{"formula": "4H-silicon carbide", "case": "scandium substitutional on silicon paired with a boron substitutional on silicon, 4H polytype, charge -1, spin 1/2, on the hexagonal site of Si and the quasi-cubic site of Si, about Cs symmetry, nucleus: C with 1 B at 1.69 Å, 2 Si at 1.88 Å and 1 Sc at 2.15 Å, with the most spin", "xc": "HSE06", "isotropic ¹³C hyperfine coupling constant [MHz]": 75.9, "dipolar part of the ¹³C hyperfine interaction, (A∥ − A_iso)/2 [MHz]": 57.6, "N↑ − N↓ in the atom's Voronoi cell [electrons]": 0.607, "s contribution to the site's PAW-sphere spin magnetisation [electrons]": 0.022, "atomic p spin population ρ_p (PAW sphere) [electrons]": 0.326}
{"formula": "cubic diamond (carbon)", "case": "cadmium substitutional, charge -1, spin 1/2, about C3v symmetry, nucleus: C with 4 C at 1.52 to 1.55 Å, 2.29 Å from the atom with the most spin, mean of 3 alike", "xc": "DD-PBE0 on HSE06 geometries", "isotropic ¹³C hyperfine coupling constant [MHz]": 32.6, "dipolar part of the ¹³C hyperfine interaction, (A∥ − A_iso)/2 [MHz]": 4.38, "N↑ − N↓ in the atom's Voronoi cell [electrons]": 0.034}